Computed values

Task: estimate the r2SCAN result for an O atom (bonded to 1 In and 2 Ga; 2.74 Å from the defect) at an O vacancy holding two H (charge +2; as one H on metal and a hydroxyl; the missing O was bonded to 3 Ga and 1 Zn; nearest metals Ga at 1.8 Å, Ga at 2.0 Å, Ga at 2.4 Å, Zn at 2.7 Å and Ga at 3.5 Å) in amorphous In-Ga-Zn oxide (In:Ga:Zn = 1:4:1) (remark: not checked against measurements; a learned potential made the glass; without the cell's charged background, about 0.2 eV higher per unit of positive charge; with the core hole its sign may differ).
Answer: initial-state chemical shift of the O 1s binding energy from its mean in the defect-free film -0.10 eV and initial-state O 1s core-level binding energy shift relative to the same atom in the defect-free structure 0.06 eV

Task: estimate the r2SCAN result for an O atom (bonded to 2 Ga and 1 Zn; 3.42 Å from the defect) at interstitial H (charge -1; as a hydroxyl; nearest metals Ga at 2.4 Å, Ga at 2.4 Å, Ga at 2.7 Å, Zn at 2.8 Å and Ga at 3.1 Å) in amorphous Ga-Zn oxide (Ga:Zn = 2:1) (remark: not checked against measurements; a learned potential made the glass; metals trap two of the electrons; includes a lasting rearrangement of the glass; without the cell's charged background, about 0.2 eV higher per unit of positive charge; with the core hole its sign may differ).
Answer: initial-state chemical shift of the O 1s binding energy from its mean in the defect-free film -0.18 eV and initial-state O 1s core-level binding energy shift relative to the same atom in the defect-free structure -0.01 eV

Q: What does r2SCAN give for an O atom (bonded to 2 In and 1 Ga; 3.83 Å from the defect) at an O vacancy (charge +2; the missing O was bonded to 1 In and 2 Ga; nearest metals Ga at 2.2 Å, Ga at 2.4 Å, Ga at 2.8 Å, Ga at 2.8 Å and In at 2.9 Å) in non-crystalline In-Ga oxide of metal composition In:Ga = 1:5 (remark: not checked against measurements; a learned potential made the glass; without the cell's charged background, about 0.2 eV higher per unit of positive charge; with the core hole its sign may differ)?
A: The initial-state chemical shift of the O 1s binding energy from its mean in the defect-free film is 0.25 eV and the initial-state O 1s core-level binding energy shift relative to the same atom in the defect-free structure is 0.11 eV.

Q: What does r2SCAN give for an O atom (bonded to 2 In and 1 Ga; 2.79 Å from the defect) at an O vacancy holding one H (charge +1; as H on metal; the missing O was bonded to 4 In; nearest metals In at 2.1 Å, In at 2.1 Å, In at 2.4 Å, In at 2.5 Å and Ga at 3.4 Å) in non-crystalline In-Ga oxide of metal composition In:Ga = 2:1 (remark: not checked against measurements; a learned potential made the glass; without the cell's charged background, about 0.2 eV higher per unit of positive charge; with the core hole its sign may differ)?
A: The initial-state chemical shift of the O 1s binding energy from its mean in the defect-free film is -0.22 eV and the initial-state O 1s core-level binding energy shift relative to the same atom in the defect-free structure is 0.27 eV.